1. Mo1 N2 V1 (P-3m1), +1.5% biaxial strain in the (0001) plane: WC mean atomic volume 9 A^3/atom